DFT results

antiparallel bilayer PtSe₂ with AbC AcB stacking, at -4% biaxial strain, sites lettered from the bottom, anions in capitals
functional: rev-vdW-DF2 with spin-orbit coupling
remark: not checked against measurements
VBM relative to the vacuum level above (at 0.23 of the way from Γ to K): -5.145 eV
VBM weight on layer 1 from the bottom: 58 %
VBM weight on layer 2 from the bottom: 42 %
CB edge position (0.73 of the way from the zone centre to K) vs. top vacuum level: -4.704 eV
proportion of the conduction-band-edge state localised in layer 1 from the bottom: 36 %
proportion of the conduction-band-edge state localised in layer 2 from the bottom: 64 %

monolayer SnSe in the SnS structure, at +2% strain along the armchair axis with the other axis held, relaxed from a polar start
functional: r2SCAN
remark: not checked against measurements
VB edge position relative to E_vac on the upper side: -4.833 eV
conduction band minimum relative to the top vacuum level: -3.272 eV

4-layer stack of BN in Ab Ca Ac Cb stacking, sites lettered from the bottom, anions in capitals
functional: r²SCAN+rVV10
remark: not checked against measurements
VBM relative to the vacuum level above (at 0.93 of the way from Γ to K): -5.990 eV
VBM weight on layer 1 from the bottom: 5 %
VBM weight on layer 2 from the bottom: 45 %
VBM weight on layer 3 from the bottom: 45 %
VBM weight on layer 4 from the bottom: 5 %
energy of the conduction band bottom at M with the top-side vacuum level set to zero: -1.052 eV

bilayer of α-In2Se3-type In2S3 (fourfold side down) on α-In2Se3-type In2S3 (fourfold side up) in AcBbA CbBaC stacking, sites lettered from the bottom, anions in capitals
functional: r²SCAN+rVV10
remark: not checked against measurements; a layer's own planes slip at some shifts, so it may keep its form only by symmetry
vacuum-aligned VBM (top-side vacuum, at fractional distance 0.25 from Γ to M): -7.408 eV
VBM weight on layer 1 from the bottom: 50 %
VBM weight on layer 2 from the bottom: 50 %
CBM energy at the Γ point referenced to the top-surface vacuum level: -6.032 eV
proportion of the conduction-band-edge state localised in layer 1 from the bottom: 50 %
proportion of the conduction-band-edge state localised in layer 2 from the bottom: 50 %

AbA/BcB/AbA/CaC/AbA-stacked 5-layer MoS₂, sites lettered from the bottom, anions in capitals
functional: optB86b-vdW
remark: not checked against measurements
VB edge position relative to E_vac on the upper side: -5.485 eV
conduction band minimum relative to the top vacuum level: -4.522 eV

1L-Bi₂Se₃ on polar 1L α-In₂Se₃, 1×1 on 1×1 cells, the polar layer strained to fit, the polar layer's dipole towards Bi2Se3, which lies on its fourfold side
functional: r²SCAN+rVV10
remark: not checked against measurements
vacuum-aligned VBM (top-side vacuum, at fractional distance 0.36 from Γ to M): -5.534 eV
VBM weight on layer 1 from the bottom: 100 %
VBM weight on layer 2 from the bottom: 0.00 %
CBM energy at the Γ point referenced to the top-surface vacuum level: -5.014 eV
proportion of the conduction-band-edge state localised in layer 1 from the bottom: 5 %
proportion of the conduction-band-edge state localised in layer 2 from the bottom: 95 %

antiparallel ZrSe₂/GaSe heterobilayer with AbbA BaC stacking (ZrSe₂ on top), sites lettered from the bottom, anions in capitals, strained to a common lattice
functional: HSE06 on r²SCAN+rVV10 geometries
remark: not checked against measurements
absolute Γ-point VBM position (referenced to the vacuum above): -6.131 eV
VBM weight on layer 1 from the bottom: 0.00 %
VBM weight on layer 2 from the bottom: 100 %
energy of the conduction band bottom at M with the top-side vacuum level set to zero: -5.026 eV
proportion of the conduction-band-edge state localised in layer 1 from the bottom: 1 %
proportion of the conduction-band-edge state localised in layer 2 from the bottom: 99 %

AbA BcB AbA BaB AcA polytype of 5-layer WS₂, sites lettered from the bottom, anions in capitals
functional: rev-vdW-DF2
remark: not checked against measurements
VB edge position relative to E_vac on the upper side: -5.401 eV
conduction band minimum relative to the top vacuum level: -4.332 eV

a stack of α-In2Se3 (fourfold side down), α-In2Se3 (fourfold side down) and α-In2Se3 (fourfold side up) (bottom to top) in AbBcA CaAbC BaCcB stacking, sites lettered from the bottom, anions in capitals
functional: r²SCAN+rVV10
remark: not checked against measurements; rough, as the gap is nearly or fully closed
vacuum-aligned VBM (top-side vacuum, at fractional distance 0.30 from Γ to M): -5.283 eV
VBM weight on layer 1 from the bottom: 0.00 %
VBM weight on layer 2 from the bottom: 60 %
VBM weight on layer 3 from the bottom: 40 %
CBM energy at the Γ point referenced to the top-surface vacuum level: -5.222 eV
proportion of the conduction-band-edge state localised in layer 1 from the bottom: 91 %

monolayer GeS in the SnS structure, at +4% strain along the armchair axis with the other axis held, relaxed from a polar start
functional: HSE06 on r²SCAN+rVV10 geometries
remark: not checked against measurements
absolute Γ-point VBM position (referenced to the vacuum above): -5.637 eV
CB edge position (0.75 of the way from the zone centre to Y) vs. top vacuum level: -3.135 eV

antiparallel bilayer SnS₂ with AbC AcB stacking, at +2% biaxial strain, sites lettered from the bottom, anions in capitals
functional: rev-vdW-DF2 with spin-orbit coupling
remark: not checked against measurements
VBM relative to the vacuum level above (at 0.43 of the way from Γ to K): -6.900 eV
VBM weight on layer 1 from the bottom: 50 %
VBM weight on layer 2 from the bottom: 50 %
energy of the conduction band bottom at M with the top-side vacuum level set to zero: -5.626 eV
proportion of the conduction-band-edge state localised in layer 1 from the bottom: 33 %
proportion of the conduction-band-edge state localised in layer 2 from the bottom: 67 %

antiparallel bilayer of CdI2-type PbCl2 on InSe in AbbA BaC stacking, sites lettered from the bottom, anions in capitals, strained to a common lattice
functional: rev-vdW-DF2
remark: not checked against measurements
VB edge position relative to E_vac on the upper side: -6.020 eV
conduction band minimum relative to the top vacuum level: -4.787 eV

bilayer H-MoTe₂ with 3R-type AbA BcB stacking, under a vertical pressure of 8 GPa, sites lettered from the bottom, anions in capitals
functional: LDA
remark: not checked against measurements
VB edge position relative to E_vac on the upper side: -4.367 eV
conduction band minimum relative to the top vacuum level: -4.174 eV

monolayer SnS in the SnS-type structure, at -2% strain along the zigzag axis with the other axis held, relaxed from a polar start
functional: r2SCAN
remark: not checked against measurements
VB edge position relative to E_vac on the upper side: -4.977 eV
conduction band minimum relative to the top vacuum level: -3.172 eV

a 3-layer stack of WSi2N4 in AbBcBbA BcCaCcB CaAbAaC stacking, sites lettered from the bottom, anions in capitals
functional: optB86b-vdW
remark: not checked against measurements
VB edge position relative to E_vac on the upper side: -5.023 eV
conduction band minimum relative to the top vacuum level: -3.233 eV

an antiparallel bilayer of H-WTe2 on H-MoTe2 in AbA BaB stacking, sites lettered from the bottom, anions in capitals, strained to a common lattice
functional: rev-vdW-DF2
remark: not checked against measurements
VB edge position relative to E_vac on the upper side: -4.901 eV
conduction band minimum relative to the top vacuum level: -3.955 eV

bilayer of GaSe-type In2SSe (Se-In-In-S from the bottom) on InSe in AbbA CbbC stacking, sites lettered from the bottom, anions in capitals, strained to a common lattice
functional: optB86b-vdW
remark: not checked against measurements
VB edge position relative to E_vac on the upper side: -6.078 eV
conduction band minimum relative to the top vacuum level: -5.023 eV

stack of α-In2Se3-type Ga2Se3 (fourfold side down), α-In2Se3-type Ga2Se3 (fourfold side up) and α-In2Se3-type Ga2Se3 (fourfold side up) (bottom to top) in AbBcA BaCcB CbAaC stacking, sites lettered from the bottom, anions in capitals
functional: rev-vdW-DF2
remark: not checked against measurements; rough, as the gap is nearly or fully closed
VB edge position relative to E_vac on the upper side: -4.202 eV
conduction band minimum relative to the top vacuum level: -4.173 eV

an α-In2Se3-type monolayer of Ga2S3, at +2% biaxial strain, relaxed from a polar start, fourfold metal below and sixfold above
functional: PBEsol
remark: not checked against measurements
VB edge position relative to E_vac on the upper side: -6.907 eV
conduction band minimum relative to the top vacuum level: -5.340 eV

double-layer MoSSe with AbA BcB stacking order and Se-terminated outer surfaces (planes Se, Mo, S, S, Mo, Se), sites lettered from the bottom, anions in capitals
functional: LDA
remark: not checked against measurements
VB edge position relative to E_vac on the upper side: -4.780 eV
conduction band minimum relative to the top vacuum level: -4.009 eV

a parallel bilayer of PtS2 on HfS2 in AbC BcA stacking, sites lettered from the bottom, anions in capitals, strained to a common lattice
functional: rev-vdW-DF2 with spin-orbit coupling
remark: not checked against measurements
VBM relative to the vacuum level above (at 0.30 of the way from Γ to K): -6.352 eV
VBM weight on layer 1 from the bottom: 18 %
VBM weight on layer 2 from the bottom: 82 %
energy of the conduction band bottom at M with the top-side vacuum level set to zero: -5.426 eV
proportion of the conduction-band-edge state localised in layer 1 from the bottom: 99 %
proportion of the conduction-band-edge state localised in layer 2 from the bottom: 1 %

a 3-layer stack of MoSe2 in AbA BcB CbC stacking, sites lettered from the bottom, anions in capitals
functional: HSE06 on r²SCAN+rVV10 geometries
remark: not checked against measurements
absolute Γ-point VBM position (referenced to the vacuum above): -5.494 eV
VBM weight on layer 1 from the bottom: 18 %
VBM weight on layer 2 from the bottom: 60 %
VBM weight on layer 3 from the bottom: 22 %
CB edge position (0.56 of the way from the zone centre to K) vs. top vacuum level: -3.878 eV
proportion of the conduction-band-edge state localised in layer 1 from the bottom: 28 %

three-layer MoSe₂/MoSe₂/WSe₂ van der Waals heterostructure in the AbA BaB AcA configuration (listed from the bottom up), sites lettered from the bottom, anions in capitals, strained to a common lattice
functional: rev-vdW-DF2 with spin-orbit coupling
remark: not checked against measurements
VB edge position at K relative to E_vac on the upper side: -5.083 eV
VBM weight on layer 1 from the bottom: 0.00 %
VBM weight on layer 2 from the bottom: 1 %
VBM weight on layer 3 from the bottom: 99 %
CB edge position (0.56 of the way from the zone centre to K) vs. top vacuum level: -4.248 eV
proportion of the conduction-band-edge state localised in layer 1 from the bottom: 35 %

4-layer stack of InSe in AbbA CaaC BccB CbbC stacking, sites lettered from the bottom, anions in capitals
functional: optB86b-vdW
remark: not checked against measurements
VB edge position relative to E_vac on the upper side: -5.607 eV
conduction band minimum relative to the top vacuum level: -4.924 eV